Computed values

optB88-vdW gives the (11-20) surface of SrBi2O6 (P-31m) (5.6 Å film) (remark: doubtful: it includes the strain energy of another functional's geometry) a surface energy per unit area of 1.05 J/m^2.

GGA-PBEsol gives Ca_Ba (6-fold site) in palmierite-type Ba3Nb2O8 (substitution level 1/12) a calculated largest energy gap near the Fermi level of 4.355 eV and a calculated HOMO-LUMO energy gap ΔE_HL of 4.355 eV.